Computed values

| compound | functional | remark | result |
|---|---|---|---|
| Re adatom on free-standing graphene with a divacancy having 4 edge C atoms substituted by O | r2SCAN+rVV10 | this method missed its lab check; a lower state that displaces an atom of the sheet isn't counted | ΔE at the most stable site vs. bulk Re 5.21 eV; energy at the global minimum site vs. adatom on the pristine sheet -2.58 eV |
| one Re atom on free-standing monolayer h-BN with an isolated B vacancy, rim-substituted by 3 O atoms | r2SCAN+rVV10 | this method missed its lab check | ΔE at the most stable site vs. bulk Re 7.41 eV; energy at the global minimum site vs. adatom on the pristine sheet -0.32 eV |
| Re (single atom) / free-standing pristine 1L GaS | r2SCAN+rVV10 | this method missed its lab check | ΔE at the most stable site vs. bulk Re 3.76 eV |
| Re single atom on defective free-standing 1H-TaS$_{2}$ monolayer with one missing Ta atom | rev-vdW-DF2 | the same calculation in r2SCAN+rVV10 missed its lab check | ΔE at the most stable site vs. bulk Re -4.62 eV; energy at the global minimum site vs. adatom on the pristine sheet -6.47 eV |
| one rhenium atom on an unsupported, defect-free monolayer of 1H-MoSe$_{2}$ | r2SCAN+rVV10 | this method missed its lab check | ΔE at the most stable site vs. bulk Re 5.45 eV; energy relative to bulk Re at the transition state for passing through 6.69 eV |
| single Re atom on suspended single-layer 1H-WS$_{2}$ with one V_S in the top face | r2SCAN+rVV10 | this method missed its lab check | ΔE at the most stable site vs. bulk Re 3.29 eV; energy relative to bulk Re at the transition state for passing through 7.61 eV; energy at the global minimum site vs. adatom on the pristine sheet -3.52 eV; saddle-point energy for permeation through the sheet, relative to an adatom on the pristine sheet 0.80 eV |